Ag in Fm-3m
functional: PW91
average DOS within approximately ±0.2 eV of the Fermi level: 0.274 states/eV per atom
average band velocity magnitude at EF: 13.97 10⁵ m/s

hexagonal InBiS₂ in #187
functional: SCAN
average DOS within approximately ±0.2 eV of the Fermi level: 0.188 states/eV per atom
average band velocity magnitude at EF: 4.137 10⁵ m/s

tetragonal EuIn₂SiGe in #107
functional: DFT-r2SCAN
remark: doubtful
average DOS within approximately ±0.2 eV of the Fermi level: 0.496 states/eV per atom
spin polarization near the Fermi level: 24.72 %

HfTiNbN3 in P3m1
functional: PBE+SOC
average DOS within approximately ±0.2 eV of the Fermi level: 0.392 states/eV per atom

tetragonal Fe₂CoPd in #123, (001) plane strained biaxially by -4.5%, remaining dimensions unchanged
functional: vdW-DF-cx
average DOS within approximately ±0.2 eV of the Fermi level: 0.895 states/eV per atom
average band velocity magnitude at EF: 3.011 10⁵ m/s
spin polarization near the Fermi level: -57.01 %
maximum local spin moment: 2.677 Bohr magnetons

monoclinic HfZr₂TiN₄ in #12, uniaxial ε_[001] = +2%, ε⊥ = 0
functional: DFT-r2SCAN
average DOS within approximately ±0.2 eV of the Fermi level: 0.373 states/eV per atom
strain energy Es: 5.991 meV/atom
uniaxial stress σ (positive in tension): 8.508 GPa

V2CN in P4/mmm, -2.4% biaxial strain in the (110) plane, other dimensions held
functional: DFT-PBE
average DOS within approximately ±0.2 eV of the Fermi level: 0.624 states/eV per atom
average band velocity magnitude at EF: 4.741 10⁵ m/s
strain energy Es: 27.30 meV/atom
average in-plane stress (σxx + σyy)/2 (tensile > 0): -21.96 GPa

monoclinic WZr₃Si₂Ge₂ in #6
functional: rSCAN
average DOS within approximately ±0.2 eV of the Fermi level: 0.481 states/eV per atom

tetragonal AuCu₂ in #139, uniaxially strained by -1% along [110]
functional: WC
average DOS within approximately ±0.2 eV of the Fermi level: 0.303 states/eV per atom
average band velocity magnitude at EF: 10.29 10⁵ m/s

HfZrC2 in R-3m, on the lattice of HfTiC2
functional: PW91
average DOS within approximately ±0.2 eV of the Fermi level: 0.137 states/eV per atom

orthorhombic HfTa₂Si₆ in #21, (010) plane strained biaxially by +2.4%, remaining dimensions unchanged
functional: WC
average DOS within approximately ±0.2 eV of the Fermi level: 0.233 states/eV per atom

monoclinic TaMnPb₂Si₂ in #12
functional: DFT-PBE
average DOS within approximately ±0.2 eV of the Fermi level: 0.569 states/eV per atom
spin polarization near the Fermi level: -27.24 %
maximum local spin moment: 3.622 Bohr magnetons